According to ωB97X-D3(BJ), the transition state of the gas-phase silylation Ru(C2H5)Cp(CO)2 + SiH4 → Ru(SiH3)Cp(CO)2 + C2H6 (singlet path) has a length of the Ru-C bond being cleaved of 2.18 angstrom, a MBO of the breaking Ru–C bond of 0.79, a length of the H-Si bond being cleaved of 1.90 angstrom, a MBO of the breaking H–Si bond of 0.27, an incipient Ru–Si bond distance of 2.39 angstrom and a Mayer bond index for the forming Ru-Si bond of 0.82.
According to LAK on r²SCAN geometries, an O atom (neighbours In at 2.06 Å (which has 3 O), In at 2.14 Å (6 O), In at 2.18 Å (6 O); 3.71 Å from the defect) at an O vacancy (charge +1; the missing O was bonded to 4 In; nearest metals In at 2.1 Å, In at 2.2 Å, In at 2.3 Å, In at 2.7 Å and Ga at 3.6 Å) in amorphous In-Ga oxide (In:Ga = 2:1) (remark: not checked against measurements; a learned potential made the glass; this form is never the stable one in HSE06) has a ¹⁷O Fermi contact term of -26.6 MHz, a ¹⁷O hyperfine principal value (smallest in magnitude) of -16.4 MHz, a ¹⁷O hyperfine coupling Ayy (intermediate-magnitude principal value) of -16.6 MHz and a principal value of A(¹⁷O) with the largest magnitude of -46.7 MHz.